First-principles data

Calculations on a slab cut parallel to the (010) plane of nickel silver selenide (NiAgSe<sub>3</sub>) (roughly 12 angstroms thick, using the ordered phase's crystallographic axes) with LDA yield a density of states N(E) averaged over approximately E<sub>F</sub> ± 0.2 eV of 0.663 states/eV per atom.
With r²SCAN, we obtain for Ta6Al7 (R-3m) a formation energy from the elements of -0.31 eV/atom.
With r²SCAN, we obtain for the (010) surface of Sc5HfZn6 (Cmmm) (7.0 Å film) a mean nearest-neighbour distance of 2.833 Å, a distance between the top and bottom atomic planes of the slab of 4.838 Å and a shortest interatomic distance d<sub>min</sub> of 2.801 Å.
Calculations on a slab cut parallel to the (10-10) plane of Y-Pt-Ga compound YPt<sub>2</sub>Ga (≈11-Å-thick layer with the outermost Pt substituted by Au, indices in the ordered crystal's lattice basis) with rev-vdW-DF2 yield a density of states N(E) averaged over approximately E<sub>F</sub> ± 0.2 eV of 0.561 states/eV per atom.
With PET-OMat-S (machine-learned potential), we obtain for monoclinic Nb-Ta-Mo compound Nb<sub>2</sub>TaMo<sub>6</sub> (C2/m, No. 12) a G<sub>Hill</sub> of 82.90 GPa, a Hill Young's modulus E<sub>H</sub> of 221.8 GPa, a maximum phonon frequency at Γ (simulation cell) of 251.2 cm⁻¹, a Poisson's ratio ν<sub>H</sub> in the Hill approximation of 0.338, a polycrystalline longitudinal elastic wave velocity v<sub>l</sub> of 5.667 km s⁻¹ and a transverse acoustic velocity v<sub>T</sub> in polycrystalline form of 2.807 km s⁻¹.
Calculations on Sb substituting for Ag (site 2 of 2) in AuAg2GeSe4 (I-4) (1 in 8) with OFR2 yield a density of states N(E) averaged over approximately E<sub>F</sub> ± 0.4 eV of 0.449 states/eV per atom.
With HSE06, we obtain for cubic CLu<sub>8</sub>NO<sub>6</sub> (Fm-3m, No. 225) a cell volume per atom of 13.2 Å³ per atom.
With PBEsol, we obtain for a (100)-oriented surface of tetragonal yttrium scandium antimonide (YSc<sub>2</sub>Sb<sub>3</sub>) (I4/mmm, No. 139) (4.2 Å thin film) a CBM depth below vacuum of 4.05 eV.
Calculations on rhombohedral HgSeTe<sub>4</sub>Zn<sub>4</sub> (R3m, No. 160) with r²SCAN yield a m<sub>h</sub>* (harmonic average over directions) of 0.192 m_e.
Calculations on a substitutional Al impurity at the Mg site (Al<sub>Mg</sub>) in tetragonal GeIn<sub>2</sub>MgN<sub>4</sub> (I-42m, No. 121) (1/5 substitution) with PBEsol (remark: doubtful) yield a substitution energy E<sub>sub</sub> of -0.11 eV.
With r2SCAN+rVV10, we obtain for a (11-20)-oriented surface of trigonal molybdenum manganese gallium carbide (MoMnGaC) (P-3m1, No. 164) (4.4 Å thin film) a work function of 4.13 eV.
Calculations on a (100)-oriented surface of orthorhombic gallium oxide (Ga<sub>2</sub>O<sub>3</sub>) (Pbcn, No. 60) (14.7 Å thin film) with PBEsol (remark: doubtful: the cell isn't fully relaxed) yield a calculated band-gap energy of 2.29 eV. In the lab, bulk Ga2O3 (β, C2/m) shows an optical gap of 4.7 eV (single crystal, (100) face, UV transmission).
Calculations on a 2D sheet of rhombohedral At<sub>2</sub>Cd (R-3m, No. 166) (2 layers thick) with TASK yield an average electron effective mass of 0.44 m_e.
Calculations on orthorhombic OS<sub>2</sub>W (Cmme, No. 67) with HSE12 (remark: doubtful: it relaxed to a cell whose proportions differ from the given one's by over 8%) yield an enthalpy of mixing ΔH<sub>mix</sub> from the P4/nmm end members WO<sub>3</sub> and WS<sub>3</sub> of -13.48 meV per atom.
With HSE06, we obtain for the (11-20) surface of BaIr (R-3m) (6.5 Å film) a density of states N(E) averaged over approximately E<sub>F</sub> ± 0.2 eV of 0.379 states/eV per atom, a spin polarization P close to the Fermi level of 46.32 % and a largest local spin magnetic moment μ<sub>spin</sub> of 0.312 μB.
Calculations on a substitutional Sb impurity at the Mg site (Sb<sub>Mg</sub>) in orthorhombic MgS<sub>2</sub>SeZn<sub>2</sub> (Imm2, No. 44) (1/9 substitution) with WC yield a net spin magnetisation per cell of 0.979 μB and a largest local spin magnetic moment μ<sub>spin</sub> of 0.482 μB.